First-principles data

| Formula | Space group | Case | Theory | Remark | Result |
|---|---|---|---|---|---|
| a single Zn adatom on θ-TaN(0001), with a full layer of NH in the places of the next N | - | - | r²SCAN+rVV10 | this method missed its lab check on barriers; the program warned about an electronic state; the slab's magnetism may be an artefact; an idealized termination | surface migration energy by the hopping mechanism, easiest direction 0.024 eV |
| H atom in an interstitial position near the boundary between orthorhombic HfO2(100) and amorphous Al2O3 | - | 6.3 Å into orthorhombic HfO2 from interface 2, bonded to 1 O in charge state +1 and to 2 Hf in charge state -1 | HSE06 | one site in one model; its depth differs with its charge | net spin moment of the cell at charge +1 0.00 Bohr magnetons; length of the shortest bond formed by the H atom, with O, charge state +1 0.966 Å; net atomic charge on the H atom from IAO population analysis, charge state +1 0.36 e |
| an O vacancy in amorphous SnO2 | - | mean over sites, Fermi level at the conduction band minimum, against ½O2 | HSE06 (relaxed in HSE06) | a learned potential made the glass; not checked against measurements | formation energy in charge state +2 1.68 eV |
| cubic AlAs8Ga7 | F-43m | Rh-on-Al substitution, ordered compound, μ_i set to the pure elements | HSE06 | a lower state may be missing; a hybrid suits this metal reservoir poorly; not checked against measurements | formation energy with the Fermi level at midgap 2.17 eV; most stable charge state with the Fermi level at midgap 0.00 e; ΔE_f(q = +1) with the Fermi energy at the VBM 1.67 eV; ΔE_f(q = 0) with the Fermi energy at the VBM 2.17 eV |
| near-surface O out-diffusion in Rh(111) | - | O coverage 14.2 atoms/nm² (8 per cell), most weakly bound atom moving from its most stable subsurface site (depth ≤ 2.15 Å) to its most stable surface site, the rest staying adsorbed | rev-vdW-DF2 | not checked against measurements; the saddle leads to a state with a displaced host atom | overall energy barrier without zero-point correction 1.13 eV; barrier zero-point correction ΔZPE -0.08 eV; frequency prefactor evaluated at 300 °C 1.8e+13 s⁻¹ |
| Sb substituting for W in amorphous Ni55W45 | - | sample mean, one value per site | PBEsol on r²SCAN geometries | not checked against measurements; a learned potential made the glass; only 1 site gave a value; sites were chosen for an easy hop of the host's atom | vacancy exchange barrier with a neighboring W vacancy 0.28 eV |
| the gas-phase addition WOF4 + HF → W(OH)F5 | - | - | transition-state theory with Eckart tunneling on PBE0-D3(BJ)//ωB97X-D3(BJ) (ωB97X-V for some structures) | not checked against measurements; may be far slower at low pressure | log10 of the high-pressure-limit rate constant (cm³ molecule⁻¹ s⁻¹) at 100 °C -21.1; log10 of the high-pressure-limit rate constant (cm³ molecule⁻¹ s⁻¹) at 200 °C -19.4; log10 of the high-pressure-limit rate constant (cm³ molecule⁻¹ s⁻¹) at 300 °C -18.3; log10 of the high-pressure-limit rate constant (cm³ molecule⁻¹ s⁻¹) at 400 °C -17.5 |
| aqueous reaction between the OH⁻ anion and Si(SiH3)3-H (a cluster analogue of silicon) that breaks the Si–H bond | - | cluster-continuum, 1 added explicit waters, etchant at 1 M, addition–elimination via an adduct | ωB97M-V/SMD//B3LYP-D4 | this method missed its lab check; with so few waters the barrier may be far off | ΔG‡ at 25 °C (maximum rise in G from the reactants or any prior minimum) 49.8 kJ mol⁻¹; log10 k (Eyring, per bond, k in s⁻¹, 25 °C, 1 M etchant) 4.1; dilute-limit log k at 25 °C (k = second-order Eyring rate constant per bond in M⁻¹ s⁻¹) 4.1 |
| initially bare amorphous HfO2, then modified (O replaced by 2 F: 0.8 per nm²) | - | recoil ejection of Hf from the surface, kick along the outward normal to the Hf atom, which has 5 Hf-O and 1 Hf-F bonds to the surface and lies 1.08 Å below the highest atom, 1.19 nm² cell at 0 K, one trajectory after a recoil of 19.77 eV, the departing fragment being the kicked atoms with any ligands that hung on them, less any that have broken away | r²SCAN molecular dynamics | a learned potential made the glass | force pulling the departing fragment back at t = 12.97 fs 6.10 eV/Å; force pulling the departing fragment back at t = 23.71 fs 6.05 eV/Å; force pulling the departing fragment back at t = 37.94 fs 4.90 eV/Å; force pulling the departing fragment back at t = 51.05 fs 1.01 eV/Å; force pulling the departing fragment back at t = 67.38 fs 5.45 eV/Å; force pulling the departing fragment back at t = 84.94 fs 9.48 eV/Å |
| clean W(110) | - | N atom (bonded to 2 C and Ta; one of 2 alike) of intact adsorbed Ta(NMe2)5, θ = 0.88 nm⁻² | r²SCAN on r²SCAN+rVV10 geometries | partly dissociated, with a bond stretched by over 18%; at best metastable, as a reacted form is lower; the hole is probably overscreened in this small cell; a charge-transfer final state, so the main line may lie higher | N Bader charge (core-hole state, incl. hole charge) -1.18 e; screening electrons gained by the adsorbate with the core hole (Bader count, which overstates charge transfer) 0.87 |
| anatase TiO2 | I41/amd | Y on Ti's site, net spin 1 μB at charge 0 and 0 μB at charge -1 | HISS | the same atoms are lower as another defect; such values missed their lab check | 0 K emission peak width (FWHM) for capture of a CBM electron by the 0 charge state 0.62 eV |
| θ-alumina | - | N-on-O substitution neighboring a Mg-on-Al substitution, charge +1, spin 1/2, on the O site with 3 Al at a mean 1.83 Å and the Al site with 6 O at a mean 1.93 Å, about C1 symmetry, nucleus: O with 1 N at 1.38 Å and 2 Al at 1.86 to 2.23 Å, 1.38 Å from the atom with the most spin | r²SCAN on HSE06 geometries | in a test radical the isotropic part was over 25% off the all-electron value | isotropic part of the ¹⁷O hyperfine tensor -34.4 MHz; ¹⁷O anisotropic hfi parameter (A∥ − a)/2 -35.1 MHz |